Computed values

KNaO$_2$Zn (C2/c) was studied in r2SCAN shifted to the HSE06 gap, where its energy at which direct absorption first reaches 1 per micrometre equals 3.47 eV, its theoretical onset–gap separation (E$_{onset}$ − E$_{gap}$) equals 0.02 eV, its energy at which direct absorption first reaches 10 per micrometre equals 4.31 eV, its α$_{dir}$(589 nm) equals 0.00 per μm and its η$_{max}$ of an ideal 0.5 μm thick solar cell (direct transitions only) equals 1.4 %.